Computed values

When IrCoLuGe₂ [I4̄m2, No. 119] (biaxially strained by +0.75% in the (001) plane) is calculated with rev-vdW-DF2, the density of states within about 0.2 eV of the Fermi energy is 0.476 states/eV per atom, the ΔE vs. the undeformed cell is 1.559 meV atom⁻¹ and the mean in-plane stress σ∥ (positive = tensile) is 1.756 GPa.
When Ni₄YSi [Cmmm, No. 65] is calculated with DFT (r2SCAN), the density of states within about 0.2 eV of the Fermi energy is 0.585 states/eV per atom.
We ran optB88-vdW on Sn₂Si₃C₄Ge [R3m, No. 160] and found that its density of states within about 0.2 eV of the Fermi energy is 0.115 states/eV per atom.
When anti-CdI2-type dititanium monoxide is calculated with PBEsol+SOC, the density of states within about 0.2 eV of the Fermi energy is 0.353 states/eV per atom and the Fermi velocity averaged over the Fermi surface is 3.858 10⁵ m/s.
When AlCuBaSi₂ [I4̄m2, No. 119] is calculated with DFT (PBEsol), the density of states within about 0.2 eV of the Fermi energy is 0.250 states/eV per atom, the ħω_p,ab is 3.537 eV, the intraband plasma frequency ωp (E ∥ c) is 2.687 eV, the directionally averaged resistivity–mean free path product is 28.70 10⁻¹⁶ Ω m², the basal-plane resistivity scaling figure of merit (ρ0λ) is 25.33 10⁻¹⁶ Ω m² and the c-axis resistivity–mean free path product is 39.12 10⁻¹⁶ Ω m².
When GaAgGe₅ [P4/mmm, No. 123] is calculated with DFT (r2SCAN), the density of states within about 0.2 eV of the Fermi energy is 0.365 states/eV per atom.
When CrB-type scandium monosilicide (-2% [010] uniaxial strain) is calculated with DFT (r2SCAN), the density of states within about 0.2 eV of the Fermi energy is 0.480 states/eV per atom, the Fermi velocity averaged over the Fermi surface is 4.645 10⁵ m/s, the ΔE vs. the undeformed cell is 5.622 meV atom⁻¹ and the uniaxial stress (tension positive) is -5.095 GPa.
When GePtO₄ [Cmmm, No. 65] (in the SnPtO₄ lattice) is calculated with optB88-vdW, the density of states within about 0.2 eV of the Fermi energy is 0.224 states/eV per atom.
When CuNiTe [F4̄3m, No. 216] (biaxially strained by -2% in the (001) plane) is calculated with DFT (PBEsol), the density of states within about 0.2 eV of the Fermi energy is 0.497 states/eV per atom, the Fermi velocity averaged over the Fermi surface is 5.996 10⁵ m/s, the ΔE vs. the undeformed cell is 3.992 meV atom⁻¹ and the mean in-plane stress σ∥ (positive = tensile) is -1.645 GPa.
When AlInBaGe₂ [P3m1, No. 156] is calculated with DFT (PBEsol), the density of states within about 0.2 eV of the Fermi energy is 0.137 states/eV per atom, the G_VRH is 25.41 GPa, the Young's modulus (Voigt–Reuss–Hill average) is 65.36 GPa, the second-order elastic constant C11 is 97.72 GPa, the second-order elastic constant C12 is 31.57 GPa and the second-order elastic constant C13 is 28.20 GPa.
We ran TPSS on SnW [P6/mmm, No. 191] and found that its density of states within about 0.2 eV of the Fermi energy is 0.545 states/eV per atom.
When InFe₂Y₃ [P4/mmm, No. 123] is calculated with DFT (r2SCAN) (remark: doubtful: it relaxed to a cell whose proportions differ from the given one's by over 8%), the density of states within about 0.2 eV of the Fermi energy is 0.646 states/eV per atom, the degree of spin polarisation around EF is -18.50 % and the largest local magnetic moment (spin contribution) is 2.822 Bohr magnetons.
We ran hybrid DFT (HSE06) on SnCdGe₂P₄ [I4̄, No. 82] (in the CdZnGe₂P₄ lattice) and found that its density of states within about 0.2 eV of the Fermi energy is 0.452 states/eV per atom.
We ran hybrid DFT (HSE06) on CoNi2Ga [P4/mmm] and found that its density of states within about 0.2 eV of the Fermi energy is 0.322 states/eV per atom, its degree of spin polarisation around EF is -17.96 % and its largest local magnetic moment (spin contribution) is 2.065 Bohr magnetons.
When Ru₂Ta₂CN₃ [Pmm2, No. 25] is calculated with vdW-DF-cx, the density of states within about 0.2 eV of the Fermi energy is 0.500 states/eV per atom.
We ran PBEsol+D3(BJ) on ZnAuAgMgCa [C222₁, No. 20] and found that its density of states within about 0.2 eV of the Fermi energy is 0.488 states/eV per atom.